Calculated properties

1. BaSr2Pb3S6 in C2/m: DFT (PBEsol) E_form -1.36 eV/atom
2. Sr2OBrI in C2/m: DFT (PBEsol) computed minimum direct energy gap 3.511 eV
3. orthorhombic Ru7Cu in Cmm2, no. 35: DFT (PBEsol) K_0 318 GPa
4. cubic TiCrNiAl in F-43m, no. 216, +2.4% strain applied along the [001] axis: hybrid DFT (HSE06) (remark: without LO-TO splitting) highest phonon wavenumber at q = 0 (without LO–TO splitting) 317 cm^-1